{"compound": "reaction SiH3SiH2* → SiH3* + SiH2* on Ni-terminated δ-Ni2Si(100) (axes b < a < c) precovered with 13.4 Si per nm²", "system": "supercell area of 1.05 nm²", "method": "rev-vdW-DF2", "remark": "the surface itself rearranges", "Si-Si distance in the transition state (breaking bond) [Å]": 2.76, "magnitude of the transition state's imaginary frequency (rigid slab) [cm-1]": 166, "net Bader charge on the adsorbate in the transition state [e]": -0.04, "zero-point correction to the forward barrier [eV]": -0.05}
{"compound": "the reaction Si3H8* → SiH3SiH2* + SiH3* on Si-terminated C54-TiSi2(111) precovered with 1.7 C6H6 per nm²", "system": "1.82 nm² cell", "method": "rev-vdW-DF2", "Si-Si distance in the transition state (breaking bond) [Å]": 3.27, "magnitude of the transition state's imaginary frequency (rigid slab) [cm-1]": 118, "net Bader charge on the adsorbate in the transition state [e]": -0.75, "zero-point correction to the forward barrier [eV]": -0.08}
{"compound": "reaction Si2H6* → 2 SiH3* on Si-terminated PtSi(011) (axes b < a < c) precovered with 3.8 CH3 per nm²", "system": "supercell area of 1.58 nm²", "method": "rev-vdW-DF2", "Si-Si distance in the transition state (breaking bond) [Å]": 2.56, "magnitude of the transition state's imaginary frequency (rigid slab) [cm-1]": 152, "net Bader charge on the adsorbate in the transition state [e]": -0.03, "zero-point correction to the forward barrier [eV]": -0.06}
{"compound": "SiH3SiH2* + SiH3* formation from Si3H8* on the (210) plane of HfSi with a terminating Si layer (unit cell edges b < c < a)", "method": "rev-vdW-DF2", "Si-Si distance in the transition state (breaking bond) [Å]": 2.88, "magnitude of the transition state's imaginary frequency (rigid slab) [cm-1]": 20, "net Bader charge on the adsorbate in the transition state [e]": -1.48, "zero-point correction to the forward barrier [eV]": -0.02}